We ran binary-encounter-Bethe (BEB) theory on Hartree-Fock orbitals with an ωB97M-V threshold on gaseous ZnPh2 (name: diphenylzinc) (remark: not checked against measurements) and found that its electron-impact TICS at 10 eV is 0.831 Å², its electron-impact TICS at 12 eV is 2.56 Å², its electron-impact TICS at 15 eV is 5.53 Å², its electron-impact TICS at 20 eV is 11.1 Å², its electron-impact TICS at 30 eV is 19.4 Å² and its electron-impact TICS at 50 eV is 26.4 Å².

When gaseous BClI2 (name: chlorodiiodoborane) is calculated with binary-encounter-Bethe (BEB) theory on Hartree-Fock orbitals with an ωB97M-V threshold (remark: not checked against measurements), the electron-impact TICS at 10 eV is 0.0950 Å², the electron-impact TICS at 12 eV is 1.12 Å², the electron-impact TICS at 15 eV is 3.50 Å², the electron-impact TICS at 20 eV is 7.32 Å², the electron-impact TICS at 30 eV is 11.7 Å² and the electron-impact TICS at 50 eV is 14.5 Å².

When gaseous LaCl2I (name: dichloroiodolanthanum) is calculated with binary-encounter-Bethe (BEB) theory on Hartree-Fock orbitals with an ωB97M-V threshold (remark: not checked against measurements; Hartree-Fock's electronic state may differ from DFT's), the electron-impact TICS at 10 eV is 0.0786 Å², the electron-impact TICS at 12 eV is 1.02 Å², the electron-impact TICS at 15 eV is 3.89 Å², the electron-impact TICS at 20 eV is 8.12 Å², the electron-impact TICS at 30 eV is 12.7 Å² and the electron-impact TICS at 50 eV is 16.0 Å².

When gaseous SbH2Cl (name: chlorodihydridoantimony) is calculated with binary-encounter-Bethe (BEB) theory on Hartree-Fock orbitals with an ωB97M-V threshold (remark: not checked against measurements), the electron-impact TICS at 10 eV is 0.00859 Å², the electron-impact TICS at 12 eV is 0.424 Å², the electron-impact TICS at 15 eV is 1.71 Å², the electron-impact TICS at 20 eV is 3.95 Å², the electron-impact TICS at 30 eV is 6.67 Å² and the electron-impact TICS at 50 eV is 8.41 Å².

We ran binary-encounter-Bethe (BEB) theory on Hartree-Fock orbitals with an ωB97M-V threshold on gaseous Ta(allyl)Cl4 (name: (allyl)tetrachlorotantalum) (remark: not checked against measurements; Hartree-Fock's electronic state may differ from DFT's) and found that its electron-impact TICS at 10 eV is 0.0886 Å², its electron-impact TICS at 12 eV is 0.415 Å², its electron-impact TICS at 15 eV is 2.43 Å², its electron-impact TICS at 20 eV is 7.80 Å², its electron-impact TICS at 30 eV is 15.2 Å² and its electron-impact TICS at 50 eV is 21.3 Å².

We ran binary-encounter-Bethe (BEB) theory on Hartree-Fock orbitals with an ωB97M-V threshold on gaseous Co(SiH3)(CO)2 (name: dicarbonyl(silyl)cobalt) (remark: not checked against measurements; its ionization threshold is unsure; Hartree-Fock's electronic state may differ from DFT's; a ground state's spin is unsure) and found that its electron-impact TICS at 10 eV is 0.301 Å², its electron-impact TICS at 12 eV is 0.835 Å², its electron-impact TICS at 15 eV is 2.19 Å², its electron-impact TICS at 20 eV is 4.37 Å², its electron-impact TICS at 30 eV is 8.11 Å² and its electron-impact TICS at 50 eV is 11.2 Å².

When gaseous GeHMeCl (name: chlorohydrido(methyl)germanium) is calculated with binary-encounter-Bethe (BEB) theory on Hartree-Fock orbitals with an ωB97M-V threshold (remark: not checked against measurements), the electron-impact TICS at 10 eV is 0.227 Å², the electron-impact TICS at 12 eV is 0.538 Å², the electron-impact TICS at 15 eV is 1.70 Å², the electron-impact TICS at 20 eV is 4.11 Å², the electron-impact TICS at 30 eV is 7.33 Å² and the electron-impact TICS at 50 eV is 9.67 Å².

We ran binary-encounter-Bethe (BEB) theory on Hartree-Fock orbitals with an ωB97M-V threshold on gaseous Co(SiH3)(CO)4 (name: tetracarbonyl(silyl)cobalt) (remark: not checked against measurements; its ionization threshold is unsure; Hartree-Fock's electronic state may differ from DFT's) and found that its electron-impact TICS at 10 eV is 0.219 Å², its electron-impact TICS at 12 eV is 0.594 Å², its electron-impact TICS at 15 eV is 1.56 Å², its electron-impact TICS at 20 eV is 3.74 Å², its electron-impact TICS at 30 eV is 8.83 Å² and its electron-impact TICS at 50 eV is 13.9 Å².

When gaseous TeCl(OiPr) (name: chloro(isopropoxo)tellurium) is calculated with binary-encounter-Bethe (BEB) theory on Hartree-Fock orbitals with an ωB97M-V threshold (remark: not checked against measurements), the electron-impact TICS at 10 eV is 0.464 Å², the electron-impact TICS at 12 eV is 1.01 Å², the electron-impact TICS at 15 eV is 2.58 Å², the electron-impact TICS at 20 eV is 6.30 Å², the electron-impact TICS at 30 eV is 11.6 Å² and the electron-impact TICS at 50 eV is 15.9 Å².

We ran binary-encounter-Bethe (BEB) theory on Hartree-Fock orbitals with an ωB97M-V threshold on gaseous SiF2(NH3) (name: amminedifluorosilicon) (remark: not checked against measurements) and found that its electron-impact TICS at 10 eV is 0.248 Å², its electron-impact TICS at 12 eV is 0.672 Å², its electron-impact TICS at 15 eV is 1.20 Å², its electron-impact TICS at 20 eV is 2.24 Å², its electron-impact TICS at 30 eV is 4.55 Å² and its electron-impact TICS at 50 eV is 6.71 Å².

We ran binary-encounter-Bethe (BEB) theory on Hartree-Fock orbitals with an ωB97M-V threshold on gaseous GaMe2(OPh) (name: dimethyl(phenoxo)gallium) (remark: not checked against measurements) and found that its electron-impact TICS at 10 eV is 0.617 Å², its electron-impact TICS at 12 eV is 1.51 Å², its electron-impact TICS at 15 eV is 3.37 Å², its electron-impact TICS at 20 eV is 8.01 Å², its electron-impact TICS at 30 eV is 14.9 Å² and its electron-impact TICS at 50 eV is 21.0 Å².

We ran binary-encounter-Bethe (BEB) theory on Hartree-Fock orbitals with an ωB97M-V threshold on gaseous RuI2(CO)3 (name: tricarbonyldiiodoruthenium) (remark: not checked against measurements; its ionization threshold is unsure; Hartree-Fock's electronic state may differ from DFT's) and found that its electron-impact TICS at 10 eV is 0.468 Å², its electron-impact TICS at 12 eV is 2.30 Å², its electron-impact TICS at 15 eV is 5.25 Å², its electron-impact TICS at 20 eV is 9.41 Å², its electron-impact TICS at 30 eV is 15.7 Å² and its electron-impact TICS at 50 eV is 20.5 Å².

We ran binary-encounter-Bethe (BEB) theory on Hartree-Fock orbitals with an ωB97M-V threshold on gaseous InH3(PMe3) (name: trihydrido(trimethylphosphine)indium) (remark: not checked against measurements) and found that its electron-impact TICS at 10 eV is 0.296 Å², its electron-impact TICS at 12 eV is 1.48 Å², its electron-impact TICS at 15 eV is 3.24 Å², its electron-impact TICS at 20 eV is 6.97 Å², its electron-impact TICS at 30 eV is 12.3 Å² and its electron-impact TICS at 50 eV is 16.6 Å².

When gaseous Ti(OiPr)4 (name: tetraisopropoxotitanium (TTIP)) is calculated with binary-encounter-Bethe (BEB) theory on Hartree-Fock orbitals with an ωB97M-V threshold (remark: not checked against measurements; Hartree-Fock's electronic state may differ from DFT's), the electron-impact TICS at 10 eV is 0.0877 Å², the electron-impact TICS at 12 eV is 0.424 Å², the electron-impact TICS at 15 eV is 2.80 Å², the electron-impact TICS at 20 eV is 10.9 Å², the electron-impact TICS at 30 eV is 24.0 Å² and the electron-impact TICS at 50 eV is 35.9 Å².

We ran binary-encounter-Bethe (BEB) theory on Hartree-Fock orbitals with an ωB97M-V threshold on gaseous SiF3(NiPr2) (name: (diisopropylamino)trifluorosilane) (remark: not checked against measurements) and found that its electron-impact TICS at 10 eV is 0.133 Å², its electron-impact TICS at 12 eV is 0.407 Å², its electron-impact TICS at 15 eV is 1.29 Å², its electron-impact TICS at 20 eV is 4.99 Å², its electron-impact TICS at 30 eV is 12.1 Å² and its electron-impact TICS at 50 eV is 19.0 Å².

We ran binary-encounter-Bethe (BEB) theory on Hartree-Fock orbitals with an ωB97M-V threshold on gaseous PH2(NEtMe) (name: (ethylmethylamino)phosphine) (remark: not checked against measurements) and found that its electron-impact TICS at 10 eV is 0.297 Å², its electron-impact TICS at 12 eV is 0.978 Å², its electron-impact TICS at 15 eV is 2.21 Å², its electron-impact TICS at 20 eV is 5.31 Å², its electron-impact TICS at 30 eV is 9.98 Å² and its electron-impact TICS at 50 eV is 13.8 Å².

We ran binary-encounter-Bethe (BEB) theory on Hartree-Fock orbitals with an ωB97M-V threshold on gaseous IrCl(PF3) (name: chloro(trifluorophosphine)iridium) (remark: not checked against measurements; its ionization threshold is unsure; Hartree-Fock's electronic state may differ from DFT's) and found that its electron-impact TICS at 10 eV is 0.0281 Å², its electron-impact TICS at 12 eV is 0.439 Å², its electron-impact TICS at 15 eV is 1.77 Å², its electron-impact TICS at 20 eV is 4.17 Å², its electron-impact TICS at 30 eV is 8.15 Å² and its electron-impact TICS at 50 eV is 11.9 Å².

We ran binary-encounter-Bethe (BEB) theory on Hartree-Fock orbitals with an ωB97M-V threshold on gaseous YH(OEt)2 (name: diethoxohydridoyttrium) (remark: not checked against measurements; Hartree-Fock's electronic state may differ from DFT's) and found that its electron-impact TICS at 10 eV is 0.268 Å², its electron-impact TICS at 12 eV is 0.929 Å², its electron-impact TICS at 15 eV is 2.65 Å², its electron-impact TICS at 20 eV is 6.48 Å², its electron-impact TICS at 30 eV is 12.1 Å² and its electron-impact TICS at 50 eV is 17.0 Å².

When gaseous Y(OMe)3 (name: trimethoxoyttrium) is calculated with binary-encounter-Bethe (BEB) theory on Hartree-Fock orbitals with an ωB97M-V threshold (remark: not checked against measurements; its ionization threshold is unsure; Hartree-Fock's electronic state may differ from DFT's), the electron-impact TICS at 10 eV is 0.124 Å², the electron-impact TICS at 12 eV is 0.793 Å², the electron-impact TICS at 15 eV is 2.34 Å², the electron-impact TICS at 20 eV is 5.82 Å², the electron-impact TICS at 30 eV is 11.2 Å² and the electron-impact TICS at 50 eV is 16.0 Å².

When gaseous MgEt(NH2) (name: amido(ethyl)magnesium) is calculated with binary-encounter-Bethe (BEB) theory on Hartree-Fock orbitals with an ωB97M-V threshold (remark: not checked against measurements), the electron-impact TICS at 10 eV is 0.369 Å², the electron-impact TICS at 12 eV is 1.08 Å², the electron-impact TICS at 15 eV is 2.41 Å², the electron-impact TICS at 20 eV is 5.11 Å², the electron-impact TICS at 30 eV is 8.61 Å² and the electron-impact TICS at 50 eV is 11.2 Å².

We ran binary-encounter-Bethe (BEB) theory on Hartree-Fock orbitals with an ωB97M-V threshold on gaseous Sb(SiH3) (name: (silyl)antimony) (remark: not checked against measurements) and found that its electron-impact TICS at 10 eV is 0.697 Å², its electron-impact TICS at 12 eV is 1.84 Å², its electron-impact TICS at 15 eV is 3.52 Å², its electron-impact TICS at 20 eV is 5.99 Å², its electron-impact TICS at 30 eV is 8.78 Å² and its electron-impact TICS at 50 eV is 10.0 Å².

When gaseous InH2(OMe) (name: dihydrido(methoxo)indium) is calculated with binary-encounter-Bethe (BEB) theory on Hartree-Fock orbitals with an ωB97M-V threshold (remark: not checked against measurements), the electron-impact TICS at 10 eV is 0.0917 Å², the electron-impact TICS at 12 eV is 0.585 Å², the electron-impact TICS at 15 eV is 1.61 Å², the electron-impact TICS at 20 eV is 3.59 Å², the electron-impact TICS at 30 eV is 6.36 Å² and the electron-impact TICS at 50 eV is 8.91 Å².

When gaseous ReOCl3 (name: trichlorooxorhenium) is calculated with binary-encounter-Bethe (BEB) theory on Hartree-Fock orbitals with an ωB97M-V threshold (remark: not checked against measurements; Hartree-Fock's electronic state may differ from DFT's), the electron-impact TICS at 10 eV is 0.0936 Å², the electron-impact TICS at 12 eV is 0.356 Å², the electron-impact TICS at 15 eV is 1.24 Å², the electron-impact TICS at 20 eV is 4.33 Å², the electron-impact TICS at 30 eV is 8.92 Å² and the electron-impact TICS at 50 eV is 12.9 Å².

We ran binary-encounter-Bethe (BEB) theory on Hartree-Fock orbitals with an ωB97M-V threshold on gaseous BMe2(NEtMe) (name: (ethylmethylamino)dimethylborane) (remark: not checked against measurements) and found that its electron-impact TICS at 10 eV is 0.179 Å², its electron-impact TICS at 12 eV is 0.525 Å², its electron-impact TICS at 15 eV is 1.73 Å², its electron-impact TICS at 20 eV is 5.67 Å², its electron-impact TICS at 30 eV is 11.6 Å² and its electron-impact TICS at 50 eV is 16.7 Å².

When gaseous MoCl5(SMe) (name: pentachloro(methanethiolato)molybdenum) is calculated with binary-encounter-Bethe (BEB) theory on Hartree-Fock orbitals with an ωB97M-V threshold (remark: not checked against measurements; its ionization threshold is unsure; Hartree-Fock's electronic state may differ from DFT's; spin-contaminated), the electron-impact TICS at 10 eV is 0.149 Å², the electron-impact TICS at 12 eV is 0.560 Å², the electron-impact TICS at 15 eV is 3.02 Å², the electron-impact TICS at 20 eV is 8.98 Å², the electron-impact TICS at 30 eV is 17.1 Å² and the electron-impact TICS at 50 eV is 23.8 Å².

When gaseous CrO (name: chromium monoxide) is calculated with binary-encounter-Bethe (BEB) theory on Hartree-Fock orbitals with an ωB97M-V threshold (remark: not checked against measurements; Hartree-Fock's electronic state may differ from DFT's), the electron-impact TICS at 10 eV is 0.309 Å², the electron-impact TICS at 12 eV is 0.627 Å², the electron-impact TICS at 15 eV is 1.13 Å², the electron-impact TICS at 20 eV is 2.12 Å², the electron-impact TICS at 30 eV is 3.38 Å² and the electron-impact TICS at 50 eV is 4.41 Å².

When gaseous ZnEtI (name: ethyliodozinc) is calculated with binary-encounter-Bethe (BEB) theory on Hartree-Fock orbitals with an ωB97M-V threshold (remark: not checked against measurements), the electron-impact TICS at 10 eV is 0.253 Å², the electron-impact TICS at 12 eV is 1.44 Å², the electron-impact TICS at 15 eV is 3.50 Å², the electron-impact TICS at 20 eV is 6.69 Å², the electron-impact TICS at 30 eV is 10.6 Å² and the electron-impact TICS at 50 eV is 13.3 Å².

When gaseous SiMe(SH) (name: methyl(sulfanyl)silicon) is calculated with binary-encounter-Bethe (BEB) theory on Hartree-Fock orbitals with an ωB97M-V threshold (remark: not checked against measurements), the electron-impact TICS at 10 eV is 0.379 Å², the electron-impact TICS at 12 eV is 1.12 Å², the electron-impact TICS at 15 eV is 2.57 Å², the electron-impact TICS at 20 eV is 5.17 Å², the electron-impact TICS at 30 eV is 8.38 Å² and the electron-impact TICS at 50 eV is 10.5 Å².

We ran binary-encounter-Bethe (BEB) theory on Hartree-Fock orbitals with an ωB97M-V threshold on gaseous Pt(C2H4)(CO)3 (name: tricarbonyl(ethylene)platinum) (remark: not checked against measurements; Hartree-Fock's electronic state may differ from DFT's) and found that its electron-impact TICS at 10 eV is 0.293 Å², its electron-impact TICS at 12 eV is 1.03 Å², its electron-impact TICS at 15 eV is 2.42 Å², its electron-impact TICS at 20 eV is 5.34 Å², its electron-impact TICS at 30 eV is 11.1 Å² and its electron-impact TICS at 50 eV is 16.4 Å².

We ran binary-encounter-Bethe (BEB) theory on Hartree-Fock orbitals with an ωB97M-V threshold on gaseous BH(OH) (name: hydrido(hydroxo)boron) (remark: not checked against measurements) and found that its electron-impact TICS at 10 eV is 0.198 Å², its electron-impact TICS at 12 eV is 0.418 Å², its electron-impact TICS at 15 eV is 0.685 Å², its electron-impact TICS at 20 eV is 1.46 Å², its electron-impact TICS at 30 eV is 2.73 Å² and its electron-impact TICS at 50 eV is 3.80 Å².

We ran binary-encounter-Bethe (BEB) theory on Hartree-Fock orbitals with an ωB97M-V threshold on gaseous GeH3(SMe) (name: (methanethiolato)germane) (remark: not checked against measurements) and found that its electron-impact TICS at 10 eV is 0.231 Å², its electron-impact TICS at 12 eV is 0.779 Å², its electron-impact TICS at 15 eV is 2.21 Å², its electron-impact TICS at 20 eV is 4.91 Å², its electron-impact TICS at 30 eV is 8.53 Å² and its electron-impact TICS at 50 eV is 11.0 Å².

When gaseous GeBr2 (name: dibromogermylene) is calculated with binary-encounter-Bethe (BEB) theory on Hartree-Fock orbitals with an ωB97M-V threshold (remark: not checked against measurements), the electron-impact TICS at 10 eV is 0.0210 Å², the electron-impact TICS at 12 eV is 0.637 Å², the electron-impact TICS at 15 eV is 2.72 Å², the electron-impact TICS at 20 eV is 5.77 Å², the electron-impact TICS at 30 eV is 9.24 Å² and the electron-impact TICS at 50 eV is 11.4 Å².